compound, symmetry, system, method, remark, result, observed
Au2SiSe3, "Cmc21, No. 36", -, LDA, doubtful: it relaxed to a cell whose proportions differ from the given one's by over 8%, effective mass of electrons 0.23 m₀, -
Xe, "P63/mmc, No. 194", under an applied pressure of 8 GPa, GLLB-SC, -, calculated minimum vertical band gap 9.729 eV, "Xe (solid, Fm-3m) at ambient pressure: band gap = 9.28 eV (exciton absorption spectrum)"
Cd2ScPd3, P4/mmm, -, BEEF-vdW, -, min. optical phonon freq. at Γ (imag. as negative) 77.89 cm-1, -
Ge3Sc2Se3Te3, R3m, "+3.6% biaxial strain in the (0001) plane, other dimensions held", rev-vdW-DF2, -, density of electronic states g(E) within roughly 0.4 eV on either side of the Fermi level 0.290 states/eV per atom; elastic strain energy 20.54 meV/atom; average in-plane stress (tensile positive) 3.275 GPa, -
Al3NO7, "R3m, No. 160", -, GW (G0W0 from HSE06), -, calculated band-gap energy 6.5 eV, -
CrS, "P63/mmc, No. 194", "(0001) biaxial strain, ε = +2.4%", WC, -, net spin moment 0.0 μB/atom, -
Ga3NiMg2, "R-3m, No. 166", -, BEEF-vdW, -, density of electronic states g(E) within roughly 0.4 eV on either side of the Fermi level 0.352 states/eV per atom, -
TiZrHf2O8, "C2/m, No. 12", "(001) biaxial strain, ε = +0.5%", r²SCAN, doubtful, effective mass of electrons 1.20 m₀, -